DFT results

| Formula | Case | Method | Remark | ¹⁷O quadrupole coupling constant (C_Q) [MHz] |
|---|---|---|---|---|
| amorphous phase of InGaZnO4 (270 K/ps quench) | O atom (bonded to 1 In, 2 Ga and 2 Zn; 3.69 Å from the defect) at an O vacancy (charge +2; the missing O was bonded to 1 In and 2 Zn; nearest metals Zn at 1.9 Å, Zn at 2.3 Å, In at 2.4 Å, Zn at 3.3 Å and In at 3.3 Å) | LAK on r2SCAN geometries | such values missed their lab check; a learned potential made the glass | 2.85 |